Calculated properties

## CaCN2 [R-3m], applied [0001]–[1-100] shear of +1.5%
HSE06@PBE results
calculated smallest direct gap: 5.524 eV

## Li2CS3 [P6_3/mcm]
r2SCAN results
remark: doubtful: the gap is so narrow that the bands may be crossed or inverted
calculated smallest direct gap: 0.805 eV